First-principles data

According to r²SCAN, Al4InSbAs4 (space group #44) (+1.5% (001) biaxial strain, out-of-plane dimension fixed) has a lowest optical-branch frequency at the BZ center (negative for an imaginary mode) of 55.48 cm-1.
According to SOGGA11, GaAlIn2N3Sb (space group #6) has a formation energy from the elements of 0.05 eV per atom.
According to r²SCAN, Ge3Si7 (space group #44) (with the lattice vectors of Sn3Si7) has a lowest optical-branch frequency at the BZ center (negative for an imaginary mode) of 83.19 cm-1.
At the GGA-PBEsol level, K2RbP (space group #225) shows a VRH Poisson's ratio of 0.273, a longitudinal sound speed in the polycrystalline material of 3.345 km/s, a transverse wave speed cT in a polycrystalline solid of 1.870 km/s and a Debye temperature ΘD from the average sound velocity of 196.7 K.
According to PET-OMAD-S (machine-learned potential), Tl3SbSe3 (space group #160) has a bulk modulus B0 of 23 GPa.
According to PET-OMat-S (machine-learned potential), Pd2NiAl3 (space group P4/mmm) has a formation energy from the elements of -0.79 eV per atom.
At the HSE level, CoHfGe2 (space group #129) (+4.5% equibiaxial strain in (110)) shows a lowest optical-branch frequency at the BZ center (negative for an imaginary mode) of 76.92 cm-1.
At the PET-OMat-S (machine-learned potential) level, lanthanum sesquisulfide (space group #167) shows an average κL at room temperature of 3.032 W/(m K), a lattice thermal conductivity κ⊥ (normal to c) at room temperature of 2.986 W/(m K), a phonon thermal conductivity along the c-axis at room temperature of 3.125 W/(m K) and an average κL at room temperature (isotopically pure) of 3.035 W/(m K). When La2S3 (phase not stated) is measured, the thermal conductivity is 2.3 W/(m K) (293 K). When La2S3 (γ, Th3P4-defect structure, I-43d) is measured, the thermal conductivity is 2.3 W/(m K).
According to HSE, CuPt2As (space group #225) (remark: without LO-TO splitting) has a highest phonon wavenumber at q = 0 (without LO–TO splitting) of 177 cm-1.
According to HSE, Ga4InSb5 (space group #160) (+1.2% equibiaxial strain in (0001)) has a calculated Eg (direct) of 0.331 eV, an E_strain of 3.195 meV atom⁻¹ and an average in-plane stress (σxx + σyy)/2 (tensile > 0) of 1.385 GPa.
According to GGA-PBEsol, CaZnVO4 (space group Imma) (remark: doubtful: the cell and its end members may not have kept one structure) has an alloy formation enthalpy from the Fd-3m parent compounds Ca2VO4 and Zn2VO4 of 8.597 meV atom⁻¹.
At the WC level, HgNaCsSe2 (space group #119) (remark: without LO-TO splitting) shows a highest phonon wavenumber at q = 0 (without LO–TO splitting) of 228 cm-1.